Calculated properties

Ga2SeS (R3m), sheet, 3 layers by HSE06@PBE => calculated band gap 2.23 eV
Li2IrI3Br3 (P1, triclinic) by r2SCAN+D3(BJ) => crystal density 5.454 g cm⁻³, ⟨d<sub>NN</sub>⟩ 2.577 Å, cell parameter a 6.289 Å, b lattice parameter 6.704 Å, length of lattice vector c 6.842 Å, mean nearest-neighbour (NN) distance of bromine for a coordination number of 3 2.608 Å
KNaPdS<sub>2</sub> (Cmc2<sub>1</sub>, no. 36) by PBEsol => calculated largest E<sub>g</sub> near the Fermi energy 1.101 eV, calculated E<sub>gap</sub> (HOMO-LUMO) 1.101 eV
In<sub>4</sub>TeS<sub>3</sub> (Pm, no. 6), neutral sulfur vacancy (V<sub>S</sub>) (site 2 of 3), 32-atom cell by r2SCAN => mean outward NN displacement Δr around the defect -0.142 Å, largest atomic shift in the host crystal 0.491 Å
SrCuZnGe2, (100) film, about 9 Å thick (on the ordered crystal's own axes), with Ag for the outermost Zn by r2SCAN => near-Fermi-level density of states (DOS, window half-width ≈ 0.2 eV) 0.526 states/eV per atom
Fe5Ni6Ge (Immm), (001) surface, 5.2 Å film by r2SCAN => magnetization M 1.56 μ_B/atom
Sr<sub>3</sub>CoRh<sub>2</sub>Ir<sub>3</sub>Ge<sub>6</sub> (F222, no. 22) by vdW-DF-C09 => near-Fermi-level density of states (DOS, window half-width ≈ 0.4 eV) 0.377 states/eV per atom
Mg<sub>5</sub>YPt (Cmcm, no. 63), calcium at the magnesium position (Ca<sub>Mg</sub>) (10-fold site), 1 in 30 by AM05 (remark: doubtful: it includes the strain energy of another functional's geometry) => ΔE<sub>sub</sub> 0.14 eV
Ti<sub>2</sub>NbIn (Fm-3m, no. 225), lead at the indium position (Pb<sub>In</sub>), 1 in 8 by r2SCAN => near-Fermi-level density of states (DOS, window half-width ≈ 0.4 eV) 0.882 states/eV per atom
Au<sub>4</sub>Ag<sub>5</sub>In (C2/m, no. 12) by PBEsol (remark: doubtful) => near-Fermi-level density of states (DOS, window half-width ≈ 0.2 eV) 0.251 states/eV per atom
Ta<sub>2</sub>NbAl<sub>2</sub> (P4/mbm, no. 127), (101) surface plane, 12.4 Å film by r2SCAN+SOC => electron work function 3.92 eV
CsCl<sub>2</sub> (I4/mmm, no. 139), neutral chlorine vacancy (V<sub>Cl</sub>) (6-fold site), 30-atom cell by r2SCAN => net spin magnetization integrated over the cell 1 μ_B, highest spin magnetic moment among all atomic sites 0.554 μ_B
Ta<sub>4</sub>NbTe<sub>4</sub> (I4/m, no. 87) by HSE12s => cell volume per atom 21.3 Å³ per atom
Y<sub>8</sub>Zn<sub>2</sub>In (C2/m, no. 12) by r2SCAN => cell volume per atom 27.9 Å³ per atom
δ-Pd2Al3 (P-3m1), V substituting for Pd, 1 in 18 by r2SCAN => ΔE<sub>sub</sub> 2.64 eV
CaLaPTe (R3m, no. 160), neutral lanthanum vacancy (V<sub>La</sub>), 28-atom cell, from the pure elements by LDA (remark: doubtful) => energy of formation 7.22 eV
Fe<sub>3</sub>Co<sub>4</sub>Pt (I4/mmm, no. 139), neutral antisite cobalt on the platinum sublattice (Co<sub>Pt</sub>), 32-atom cell, from the pure elements by MACE-MPA-0 (machine-learned potential) => energy of formation 0.45 eV
FrPbF<sub>3</sub> (R3c, no. 161), indium at the lead position (In<sub>Pb</sub>), 1 in 6 by PBEsol => net spin magnetization integrated over the cell 1 μ_B, highest spin magnetic moment among all atomic sites 0.376 μ_B
Mg<sub>2</sub>Cd<sub>2</sub>Te<sub>3</sub>S (Cm, no. 8) by HSE06 (remark: doubtful: it includes the strain energy of another functional's geometry) => E<sub>form</sub> -0.87 eV per atom
FeCo<sub>4</sub>Al<sub>3</sub> (P4/mmm, no. 123) by r2SCAN (remark: without LO-TO splitting) => highest Γ-point phonon frequency 413 cm^-1
WMo<sub>3</sub>Se<sub>6</sub>Te<sub>2</sub> (P-6m2, no. 187) by r2SCAN+rVV10 => cell parameter a 3.362 Å, length of lattice vector c 26.75 Å
Hf3AlN (Cmcm), B substituting for N, 1 in 6 by r2SCAN => near-Fermi-level density of states (DOS, window half-width ≈ 0.4 eV) 0.474 states/eV per atom
Mo<sub>2</sub>AlC (R3m, no. 160) by PBEsol (remark: without LO-TO splitting) => highest Γ-point phonon frequency 672 cm^-1
Ba3La4O9 (R3) by HISS => calculated largest E<sub>g</sub> near the Fermi energy 5.059 eV, calculated E<sub>gap</sub> (HOMO-LUMO) 5.059 eV